Computed values

Crystal, Space group, System, Theory, Remark, Result
amorphous In-Ga oxide (In:Ga = 1:5), -, "O atom (bonded to 1 In and 2 Ga; 3.12 Å from the defect) (the lower in coupling of 2 such) at interstitial H (charge -1; as a hydroxyl; nearest metals Ga at 2.4 Å, In at 2.6 Å, Ga at 2.7 Å, Ga at 2.9 Å and Ga at 2.9 Å)", LAK on r²SCAN geometries, "such values missed their lab check; a learned potential made the glass; metals trap two of the electrons, and in HSE06 such forms are almost never as stable as charge +1", C_Q (e²qQ/h) of ¹⁷O 2.78 MHz
rearranged form of amorphous Al2O3 with F, -, "recoil ejection of AlF from the surface, kick along the outward normal to the group AlF as a whole, which has 3 Al-O bonds to the surface and whose Al lies 1.40 Å below the highest atom, 1.11 nm² cell at 0 K", PBEsol on r²SCAN geometries, not checked against measurements; a learned potential made the glass, "E_removal (neutral AlF to infinite separation, unrelaxed) 10.53 eV"
tetragonal WSi2 (tungsten disilicide), I4/mmm, "vanadium diffusion via vacancies, W-site substitutional–vacancy pair, vacancy also on the W site", r2SCAN, this method missed its lab check; may not be converged with the cell's size; an upper bound, Ea for diffusion at constant cv 7.04 eV
InP (indium phosphide), -, "P(In)-P(In) associate, charge -1, spin 1/2, about C1 symmetry, nucleus: In with 4 P at 2.56 to 2.57 Å, 4.45 Å from the atom with the most spin", HSE06, this charge is never the stable one, Voronoi spin population of the atom 0.032 electrons; local s-channel spin population (PAW-sphere projection) 0.004 electrons; integrated p spin density inside the atomic PAW sphere 0.011 electrons; d-orbital spin population in the atom's PAW sphere 0.005 electrons
In-Zn-O in the amorphous phase (In:Zn at. ratio 1:2), -, "O atom (bonded to 1 In and 3 Zn; 2.92 Å from the defect) at interstitial H (charge -1; as a hydroxyl; nearest metals Zn at 2.5 Å, Zn at 2.5 Å, In at 2.7 Å, In at 2.9 Å and Zn at 3.0 Å)", r2SCAN, "such values missed their lab check; a learned potential made the glass; it may ionize in a larger cell; metals trap two of the electrons, and in HSE06 such forms are almost never as stable as charge +1; includes a lasting rearrangement of the glass", C_Q (e²qQ/h) of ¹⁷O 3.11 MHz; electric field gradient asymmetry parameter 0.89
Si diffusion along the Σ11 symmetric tilt grain boundary of fcc Al with boundary plane (332) and tilt axis [1-10], -, -, r2SCAN, this method missed its lab check, Em of the substitutional Si–Al vacancy pair along [1-10] 0.64 eV; Em of the substitutional Si–Al vacancy pair along [11-3] 0.92 eV; Em^[1-10] (Si interstitial/interstitialcy) 0.54 eV; Em^[11-3] (Si interstitial/interstitialcy) 1.23 eV
AlN (aluminum nitride), -, "V(Al)-Hf(Al) associate, charge 0, spin 1, about Cs symmetry, nucleus: N with 2 Al at 1.81 Å and 1 Hf at 1.95 Å, 3.31 Å from the atom with the most spin", DD-PBE0 on HSE06 geometries, -, a_iso(¹⁴N) 2.59 MHz; ¹⁴N anisotropic hyperfine constant b (A∥ = a + 2b) 1.07 MHz; ¹⁴N NQCC -1.30 MHz; Voronoi spin population of the atom 0.045 electrons
bilayer of GaSe-type Ga2SeTe (Se-Ga-Ga-Te from the bottom) in AbbA BaaB stacking, -, "registry given bottom first, anions in caps", HSE06 on r²SCAN+rVV10 geometries, not checked against measurements, computed band gap 1.71 eV
transport of a substitutional Si atom with an accompanying vacancy on the Al sublattice along the Σ3 (112)[1-10] symmetric tilt grain boundary of CsCl-prototype IrAl, -, -, r2SCAN, not checked against measurements, point-defect segregation energy from bulk IrAl (negative if exothermic) 0.07 eV
amorphous Si2N2O, -, "reaction Si-N + CH3OH → Si-OCH3 + H-N of one molecule with one Si-N bond, mean over 3 typical bonds", r²SCAN on r²SCAN+rVV10 geometries, "barely checked against measurements; a learned potential made the glass; probably about 0.2 eV too low, to judge by coupled cluster on molecules; at some sites the attacked bond doesn't fully break", transition state energy ETS (referenced to the free gas and pristine glass) 3.63 eV
bare GaN(10-10), -, "etch step *GaCl + Cl2(g) → *GaCl-Cl + Cl (on 1 N), where Cl is shared with Ga (Cl2 splitting its Cl-Cl bond; once the site has reacted with 1 Cl2), 0.99 nm² cell", ωB97M-V//r²SCAN+rVV10, not checked against measurements; a barrierless path may exist; a higher saddle may lie on the way; a lower path may exist; the saddle covers only a later part of the step, activation barrier relative to the initial state 0.60 eV; transition state energy with respect to the separated reactants -2.36 eV
amorphous In-Ga-Zn oxide (In:Ga:Zn = 2:3:1), -, "O atom (bonded to 1 In and 2 Ga at 1.85 to 2.25 Å), defect-free, quenched sample 6", HSE06 on r²SCAN geometries, such values missed their lab check; a learned potential made the glass, C_Q (e²qQ/h) of ¹⁷O 4.28 MHz
pristine (100) face of MgO, -, "ordered monolayer of the alcohol C8H18O (R-OH → RO* + H*, R = octyl, H* on a surface anion), 4.55 × 10¹⁴ molecules/cm², 2 per cell", optB88-vdW on rev-vdW-DF2 geometries, "this kind of calculation missed its lab check; such changes were mostly too negative; protons moved, so the layer isn't quite the equation's product", "work function shift relative to the uncoated surface, from the vacuum potential step in the absence of band bending 0.03 eV"
the aqueous equilibrium [Pt(C5H7O2)(H2O)2]⁺ ⇌ [Pt(C5H7O2)(OH)(H2O)] + H⁺, -, "ligand, in any protonation state: acetylacetonate", r²SCAN-D4/SMD//B3LYP-D4 with 12 explicit outer waters, the same calculation in ωB97M-V/SMD missed its lab check; the method's mean absolute error on like measurements is 2.6 log units, −log Ka at 25 °C 1.5
elementary step SiH2F* → SiHF* + H* on the Si-terminated (210) surface of HfSi (cell with b < c < a), -, -, RPBE//rev-vdW-DF2, -, reaction barrier measured from the adsorbed reactant 0.27 eV
the aqueous cleavage of the Si-H bond of Si(OH)3-H by NH2O⁻, -, "3 further explicit waters, etchant at 1 mol/L, an alternative to the lowest path found, associative path", PBE0-D3(BJ)/SMD//B3LYP-D4, this method missed its lab check, maximum Gibbs energy rise from the reactants or any minimum to a later transition state at 25 °C 74.0 kJ mol⁻¹
SiH4 adsorbed on the N(CH3)2-precovered Si-terminated Mo3Si(110) surface (3.7 N(CH3)2/nm²), -, periodic surface cell of 1.35 square nanometres, RPBE//rev-vdW-DF2, the same calculation in rev-vdW-DF2 missed its lab check on clean surfaces; the search may have missed a lower arrangement of the layer, "surface binding energy of the adsorbate, Eb (negative if bound) -0.35 eV; change in E_ads with respect to the pristine surface (positive = less strongly bound) 0.49 eV"
H2O2 adsorbed on a (111) iridium surface already carrying 3.1 acetylacetonate groups per square nanometer, -, "1.61 nm² cell, acac: acetylacetonate", optB88-vdW//rev-vdW-DF2, the same calculation in rev-vdW-DF2 missed its lab check on clean surfaces; the layer has a lower arrangement that the search missed; the search may have missed a lower arrangement of the layer, "surface binding energy of the adsorbate, Eb (negative if bound) -0.52 eV"
product complex of the gas-phase protolysis Cu(iPr-amd) + CH3CH(CH3)OH → Cu(CH3CH(CH3)O) + HiPr-amd, -, "singlet; HiPr-amd: N,N'-diisopropylacetamidine, iPr-amd: N,N'-diisopropylacetamidinate", PBE0-D3(BJ)//ωB97X-D3(BJ), not checked against measurements, 298 K enthalpy referenced to the isolated reactants -150.4 kJ mol⁻¹
single Sn adatom on monolayer h-BN, -, no chemical reaction with the support, HSE06+D3(BJ)//r²SCAN+rVV10, the same calculation in r2SCAN+rVV10 missed its lab check, energy required to remove the adatom from the surface to vacuum as a free atom 0.59 eV
trigonal Ta2C (tantalum hemicarbide), P-3m1, "boron trapped by the carbon vacancy, nearest neighbors of B: 6 Ta", r2SCAN, "rough, from a coarse k-mesh", V_rel 2.1 Å^3
ordered Hf0.5Zr0.5O2, Pc, "Y(Hf)-Al(Zr) associate, polar orthorhombic phase, Hf and Zr in alternate (001) planes, charge -1, spin 1/2, about C1 symmetry, nucleus: Zr with 7 O at 2.03 to 2.31 Å, 4.67 Å from the atom with the most spin", DD-PBE0 on HSE06 geometries, this charge is never the stable one; the isotropic part lacks core polarization, axial hyperfine parameter b of ⁹¹Zr (defined by A∥ = a + 2b) -0.85 MHz
In-Zn-O in the amorphous phase (In:Zn at. ratio 2:1), -, "Zn atom (bonded to 4 O at 1.89 to 2.02 Å), quenched sample no. 4, free of defects", r2SCAN, such values missed their lab check; a learned potential made the glass, ⁶⁷Zn quadrupolar coupling constant C_Q 21.4 MHz; electric field gradient asymmetry parameter 0.51
interstitial O atom in the vicinity of the a-HfO2/a-In3GaZn2O8 interface, -, "a-In3GaZn2O8, distance to interface 2 = 4.3 Å, q = +2: bonds to 2 In + 2 Zn, q = -2: bonds to 3 In + 1 Zn", r2SCAN, one site in one model; a metastable level in HSE06; the glass itself may hold the carrier; includes a wider rearrangement of the stack; not converged with the cell's size; the same calculation in HSE06 missed its lab check, (0/-1) charge transition level above the VBM of amorphous In3GaZn2O8 0.58 eV; (-1/-2) charge transition level above the VBM of amorphous In3GaZn2O8 0.25 eV
fluorinated monoclinic HfO2(-111) surface (18.3 F/nm²), -, "surface F atom (bonded to 2 Hf; 0.2 Å below the adsorbate-free surface's top heavy atom) beside intact adsorbed ZrCp(NMe2)3, at a coverage of 0.76/nm²", PBEsol ΔSCF on r²SCAN+rVV10 geometries, "its lab check passed, but had no case like this; the surface is metastable, as it has a lower form; partly dissociated, with a bond stretched by over 18%; a bond of the surface opens", "EB(F 1s) (adsorbate-free surface E_vac = 0, calibrated to one experimental line) 692.39 eV"
bare β-Ga2O3(010), -, "C atom (in C4H10AlO; bonded to H, O and 2 C) of reacted AlMe2(OiPr) (split into C4H10AlO (on Ga and O) and CH3 (on Ga)), coverage 0.73 per nm²", r²SCAN+rVV10, "the surface is metastable, as it has a lower form; other products may be lower", r(C-H) 1.10 Å; r(C-O) 1.45 Å; d_C-C 1.51 Å; height above the topmost non-hydrogen atom of the adsorbate-free surface 2.8 Å
amorphous In-Ga-Zn oxide (In:Ga:Zn = 5:1:3), -, "O atom (bonded to 3 In and 1 Zn; 2.48 Å from the defect) at interstitial H (charge +1; as a hydroxyl; nearest metals Zn at 2.6 Å, In at 2.6 Å, In at 2.7 Å, In at 2.7 Å and In at 2.8 Å)", LAK on r²SCAN geometries, "such values missed their lab check; a learned potential made the glass; the sign means little, as η is near 1", C_Q (e²qQ/h) of ¹⁷O 1.80 MHz
(0001) face of β-Si3N4 with 6.0 × 10¹⁴ NH2/cm² and 6.0 × 10¹⁴ NH/cm², -, "one impact of a neutral 25 eV Ar atom, incident along the normal, aimed at a point 0.1 Å from the highest Si atom, on a line that passes 0.52 Å from H 0.9 Å above the top and 0.98 Å from N at the top, slab at 0 K", r2SCAN, "not checked against measurements; one trajectory, not a mean", reaction energy for initial slab + free projectile → relaxed slab + outgoing species at rest 1.56 eV
amorphous Ga-Zn oxide (Ga:Zn = 1:2), -, "Zn atom (bonded to 4 O; 2.45 Å from the defect) at interstitial H (charge -1; as a hydroxyl; nearest metals Ga at 2.3 Å, Zn at 2.4 Å, Ga at 2.6 Å, Ga at 2.7 Å and Zn at 2.8 Å)", r2SCAN, "such values missed their lab check; a learned potential made the glass; it may ionize in a larger cell; metals trap two of the electrons, and in HSE06 such forms are almost never as stable as charge +1", ⁶⁷Zn quadrupolar coupling constant C_Q -22.0 MHz; electric field gradient asymmetry parameter 0.56
orthorhombic Mo2C (dimolybdenum carbide), Pbcn, "Zr diffusion via vacancies, replacing molybdenum, paired with a molybdenum vacancy, axes a < c < b, rich limits from the pure elements or spontaneous vacancy formation, competing compounds not considered", PBEsol on r²SCAN geometries, the same calculation in r2SCAN missed its lab check; diffusion in real samples may be far faster, diffusion activation energy at the equilibrium vacancy concentration under Mo-rich conditions 5.60 eV; diffusion activation energy at the equilibrium vacancy concentration under C-rich conditions 5.30 eV
alpha-tellurium dioxide, -, Pt(Te) center, DD-RSH-CAM, -, emission linewidth at room temperature for electron capture by the -1 charge state 0.72 eV
GaN (P63mc) with Sn on 1.39% of the N sites (6.1×10²⁰ cm⁻³), -, "periodic array of neutral dopants, at the undoped r2SCAN lattice, no spin-orbit coupling", TASK on r²SCAN geometries, not checked against measurements, computed mean energy of the lowest minority-spin Sn p level in the gap (above the valence band edge) 1.40 eV; computed bottom of the lowest minority-spin Sn p level in the gap (above the valence band edge) 1.37 eV; computed top of the lowest minority-spin Sn p level in the gap (above the valence band edge) 1.42 eV; filling of the lowest minority-spin Sn p level in the gap 100 %; share on Sn of the lowest minority-spin Sn p level in the gap 34 %